DFT results

With r²SCAN, we obtain for trirutile Li2TiF6 (001) (slab thickness = 4.5 Å) an average nearest-neighbour interatomic distance of 1.878 Å, a slab thickness between the outermost nuclei of 2.660 Å and a minimum interatomic distance of 1.872 Å.